Simulation summary

compound	system	functional	remark	relative energy vs. the polar state [meV per 8-atom cell]
one-monolayer-thick NbOI2 nanosheet adopting the NbOI2 structure type	at +2% biaxial strain, in a form with the cell's two metals shifted opposite ways, on the polar form's lattice	GGA-PBEsol	not checked against measurements	4.96
NbOI2-type NbOCl2 monolayer	at +4% strain along the metal-oxygen chain axis with the other axis held, in a form with the cell's two metals shifted opposite ways, on the polar form's lattice	DFT-LDA	not checked against measurements	20.58